CuS in R-3m
functional: DFT-r2SCAN
E_form: -0.17 eV/atom
experiment: CuS (covellite, P63/mmc): formation enthalpy -0.275 eV/atom (298.15 K)

Bi2InTe4 in R-3m
functional: r2SCAN+rVV10
E_form: -0.28 eV/atom

LiScS2 in Cm
functional: DFT-r2SCAN
E_form: -2.01 eV/atom

Na2HgS2 in I4/mmm
functional: DFT-r2SCAN
E_form: -0.89 eV/atom

K2PtCl6-type Rb2ZrCl6
functional: r2SCAN+rVV10
E_form: -2.35 eV/atom

TlBaScF6 in F-43m
functional: r2SCAN0
E_form: -3.76 eV/atom

ScSiTe3 in R-3
functional: HSE06+D3
E_form: -0.81 eV/atom

BeBC in P-3m1
functional: DFT-r2SCAN
E_form: 0.12 eV/atom

YGe2 in Cmcm
functional: DFT-r2SCAN
E_form: -0.66 eV/atom

Mo2P2O7 in C2/m
functional: r2SCAN+U
E_form: -2.08 eV/atom

CsHgPb in I-4
functional: DFT-r2SCAN
E_form: -0.24 eV/atom

RbCuC2 in P4/mmm
functional: DFT-r2SCAN
E_form: 0.24 eV/atom

CaCrSiO4 in F222
functional: r2SCAN+rVV10
E_form: -2.81 eV/atom

LiTlAlF5 in Cc
functional: DFT-r2SCAN
E_form: -3.20 eV/atom

Cs2NaGaH6 in Fm-3m
functional: DFT-r2SCAN
E_form: -0.22 eV/atom

Ca2MnCrO6 in P2_1/c
functional: DFT-r2SCAN
E_form: -2.65 eV/atom

CrCl2 in Pnnm
functional: r2SCAN+U
E_form: -1.35 eV/atom
experiment: formation enthalpy -94.56 kcal/mol (298 K)

Tl2Au2ThTe4 in I-42d
functional: r2SCAN+rVV10
E_form: -0.55 eV/atom

TcO(SO4) in C2/c
functional: DFT-HSE06
E_form: -1.35 eV/atom

La2IrSi in Pmn2_1
functional: DFT-r2SCAN
E_form: -0.81 eV/atom

MgCAs2 in I-42d
functional: DFT-HSE06
E_form: 0.34 eV/atom

Ba2IrPt2B2 in C2/m
functional: DFT-r2SCAN
E_form: -0.58 eV/atom

YOI in P4/nmm
functional: r2SCAN+D4
E_form: -3.04 eV/atom

La4BiO4Br in Cmmm
functional: DFT-r2SCAN
E_form: -3.16 eV/atom

KHSO4 in P2_12_12_1
functional: DFT-r2SCAN
E_form: -1.66 eV/atom
experiment: KHSO4 (Pbca): formation enthalpy -1158 kJ/mol (298.15 K)

EuGe in P4/mmm
functional: DFT-PBE
E_form: -0.60 eV/atom

MgCu4In in F-43m
functional: DFT-r2SCAN
E_form: -0.12 eV/atom

PrNiTeO6 in P21/c
functional: DFT-r2SCAN
E_form: -1.90 eV/atom

TiSi5O12 in I222
functional: DFT-r2SCAN
E_form: -3.02 eV/atom

CoZn2As in P4_2/mnm
functional: DFT-r2SCAN
E_form: 0.00 eV/atom

Lu2CrF8 in Cmmm
functional: r2SCAN+U
E_form: -3.85 eV/atom

LiWS2 in P2_1/m
functional: DFT-r2SCAN
E_form: -0.97 eV/atom